First-principles data

Ag2MnF6 (C2/m) was studied in r2SCAN+U, where its enthalpy of formation equals -2.0 eV atom⁻¹. Within r2SCAN+rVV10, C9H7N3OS (P-1) is found to have an enthalpy of formation of -0.1 eV atom⁻¹. Within r2SCAN+U, Pu2Br2F3 (C2/m) is found to have an enthalpy of formation of -3.2 eV atom⁻¹. Within r2SCAN, VRhIrZn (Pmm2) is found to have an enthalpy of formation of -0.5 eV atom⁻¹. Within r2SCAN, calcium hexafluoroplatinate (C2/m) is found to have an enthalpy of formation of -2.6 eV atom⁻¹. Hf3Co5B2 (P4/mbm) was studied in r2SCAN, where its enthalpy of formation equals -0.5 eV atom⁻¹. Rb2Y2Te3S (P3m1) was studied in r2SCAN+rVV10, where its enthalpy of formation equals -1.8 eV atom⁻¹. Nb3Fe8Ir (R3m) was studied in r2SCAN, where its enthalpy of formation equals -0.1 eV atom⁻¹. Within r2SCAN+U, Co2FeV3(PO4)6 (P1) is found to have an enthalpy of formation of -2.3 eV atom⁻¹. Hf6Sb2As (P-62m) was studied in r2SCAN, where its enthalpy of formation equals -0.6 eV atom⁻¹. C8H20NiO4P2S4 (P21/c) was studied in r2SCAN+rVV10, where its enthalpy of formation equals -0.4 eV atom⁻¹. Fe4RhAl5 (Pmmm) was studied in r2SCAN, where its enthalpy of formation equals -0.4 eV atom⁻¹. Ba2Au3ZnGe4 (P-4m2) was studied in r2SCAN, where its enthalpy of formation equals -0.5 eV atom⁻¹. CaPdSeO6 (P312) was studied in r2SCAN, where its enthalpy of formation equals -1.3 eV atom⁻¹. Within r2SCAN, RhO(PO4) (C2/c) is found to have an enthalpy of formation of -1.4 eV atom⁻¹. La4SnSiTe2 (P2/m) was studied in r2SCAN+rVV10, where its enthalpy of formation equals -1.4 eV atom⁻¹. Within r2SCAN, Cu3AuZn3 (P-1) is found to have an enthalpy of formation of -0.1 eV atom⁻¹. Cs3SbSe3 (P213) was studied in r2SCAN+rVV10, where its enthalpy of formation equals -1.2 eV atom⁻¹. Within r2SCAN+rVV10, PbPdBr6 (C2/c) is found to have an enthalpy of formation of -0.6 eV atom⁻¹. Ti4Pt2Cu3 (P-3m1) was studied in r2SCAN, where its enthalpy of formation equals -0.5 eV atom⁻¹. C16H16N4O3 (P-1) was studied in r2SCAN+rVV10, where its enthalpy of formation equals -0.1 eV atom⁻¹. La2RhPdP2 (P-6m2) was studied in r2SCAN, where its enthalpy of formation equals -1.4 eV atom⁻¹. Within r2SCAN, Zr4IrZn3 (Pmmm) is found to have an enthalpy of formation of -0.5 eV atom⁻¹. Within r2SCAN, LaCeRu2Sn2 (Cm) is found to have an enthalpy of formation of -0.7 eV atom⁻¹.